When a neutral missing Mo atom in MoRu (P$\bar{6}$m2, hexagonal) (+1.6% biaxial (0001) strain, 36-atom supercell, Mo-rich conditions) is calculated with MACE-MPA-0 (machine-learned potential), the defect formation energy is 2.00 eV.
We ran PBE0@PBE on a sheet of WTe2 (R3m) (2 layers) and found that its calculated smallest direct gap is 2.114 eV.
When TaRu$_2$Al (P4/mmm, tetragonal) is calculated with DFT-PBE, the energy of formation is -0.66 eV per atom.
When Hf substituting for Ta in YTaC$_2$ (R$\bar{3}$m, rhombohedral) (sublattice concentration 1/7) is calculated with DFT-r2SCAN, the density of states within about 0.4 eV of the Fermi level is 0.185 states/eV per atom.
When Si$_7$C (P$\bar{4}$3m, cubic) is calculated with DFT (LDA), the density of states within about 0.4 eV of the Fermi level is 0.082 states/eV per atom and the energy of mixing from C and Si in the Fd-3m structure is 178.4 meV/atom.
We ran DFT-r2SCAN on a substitutional Li impurity in face-centered cubic Mg (sublattice concentration 1/27) and found that its density of states within about 0.4 eV of the Fermi level is 0.438 states/eV per atom.
We ran DFT (LDA) on ZrSn$_3$Se$_8$ (P$\bar{3}$m1, trigonal) (remark: doubtful: it includes the strain energy of another functional's geometry) and found that its energy of formation is -0.54 eV per atom.
We ran DFT-PBEsol on the (001) facet of ordered CoGe$_{0.5}$Si$_{0.5}$ (P2$_1$, monoclinic) (thickness t = 4.5 Å) and found that its work function is 4.67 eV.
We ran DFT-PBEsol on a neutral missing vanadium atom in NbVO$_5$ (Cc, monoclinic) (relative to the pure elements, supercell of 28 atoms) and found that its defect formation energy is 15.40 eV.
We ran rev-vdW-DF2 on a sheet of CuSe (P4/nmm, tetragonal) (1L) and found that its work function is 5.84 eV.
We ran MACE-MPA-0 (machine-learned potential) on Eu substituting for K in KScO$_2$ (R$\bar{3}$m, rhombohedral) (sublattice concentration 1/7) and found that its substitution energy is -0.48 eV.
When a neutral missing Mg atom in Mg$_2$Cu$_3$Ag (R$\bar{3}$m, rhombohedral) (relative to the pure elements, supercell of 24 atoms) is calculated with SevenNet-l3i5 (machine-learned potential), the defect formation energy is 1.42 eV.
When Hf$_5$Zr (P$\bar{6}$m2, hexagonal) is calculated with PET-OMAD-S (machine-learned potential), the energy of formation is 0.01 eV per atom.
When the (010) facet of In$_3$Al$_2$GaP$_3$As$_3$ (Cm, monoclinic) (thickness t = 6.1 Å) is calculated with PBE0@PBE, the calculated band gap is 1.70 eV.
When the (100) facet of C38-type MnAlGe (thickness t = 3.8 Å) is calculated with DFT-PBEsol, the work function is 4.55 eV.
We ran DFT-PBEsol on a neutral missing Zn atom in ZnGeN$_2$ (P3m1, trigonal) (relative to the pure elements, supercell of 36 atoms) and found that its defect formation energy is 3.91 eV.
We ran DFT-PBE on a neutral missing Ge atom (next to 1 Ge and 3 Si) in ordered Si$_{0.5}$Ge$_{0.5}$ (R3m, rhombohedral) (supercell size: 32 atoms) and found that its mean outward shift of the defect site's first shell of neighbours is -0.199 Å and its largest shift of a host atom is 0.558 Å.
We ran DFT-PBEsol on the (11$\bar{2}$0) facet of AgCuI$_2$ (P3m1, trigonal) (thickness t = 4.3 Å) and found that its ionization potential is 5.06 eV.
When the (100) facet of eta2-AlCu (thickness t = 18.7 Å) is calculated with DFT-PBEsol, the surface energy is 1.57 J/m².
When Cd substituting for Al (site 2 of 2) in InGa2Al5N8 (P-42m) (1 in 10) is calculated with PET-OMat-S (machine-learned potential), the substitution energy is 5.48 eV.
When a sheet of Fe$_2$PCl (P4mm, tetragonal) (1L) is calculated with r2SCAN+rVV10 (remark: doubtful), the cleavage energy is 0.46 J/m².
We ran PET-OMAD-S+D3(BJ) (machine-learned potential) on ordered In$_{0.625}$Ga$_{0.375}$Te$_{0.25}$Se$_{0.25}$S$_{0.5}$ (P3m1, trigonal) and found that its bulk modulus is 37 GPa.
We ran DFT-PBE on a (0001) film of Zr$_3$CN (slab thickness of about 10 Å) and found that its work function is 4.54 eV.
When a neutral missing Sb atom in a sheet of GeYSbTe$_4$ (supercell size: 28 atoms) is calculated with DFT-PBE (remark: doubtful: the moment doesn't fit the electron count, so bands are partly filled on this k-mesh), the net spin moment of the cell is 0.882 μB and the largest spin moment on one atom is 0.278 μB.